Simulation summary

| compound | symmetry | system | functional | remark | substitution energy [eV] |
|---|---|---|---|---|---|
| Al4Cu3PtLa2 | P-4m2 | thallium at the aluminum position (site 2 of 3), 1 out of 16 | r2SCAN+SOC | - | 0.65 |
| D022 TaAl3 | I4/mmm | Sb substituting for Al (site 1 of 2), 1 in 27 | HSE06 | - | 2.43 |
| moissanite-6H (silicon carbide) | - | magnesium at the silicon position (site 3 of 3), 1 out of 24 | r²SCAN | - | 4.20 |
| SnB2O3F2 | P31m | lithium at the tin position, 1 out of 8 | rVV10 | - | 0.39 |
| Pd2Ge | I4/mmm | zinc at the germanium position, 1 out of 8 | HSE06 | - | 0.24 |
| Ti2NbAl9 | C2/m | Ga substituting for Al (site 2 of 5), 1 in 27 | rev-vdW-DF2 | doubtful: it includes the strain energy of another functional's geometry | 0.08 |
| Mg2Zn5S6Se | R3m | Al substituting for Zn (site 5 of 5), 1 in 15 | HSE06 | doubtful: it includes the strain energy of another functional's geometry | 1.49 |
| ZnCd6S4Se3 | R3m | phosphorus at the sulfur position (site 3 of 4), 1 out of 12 | MACE-MPA-0 (machine-learned potential) | - | 1.32 |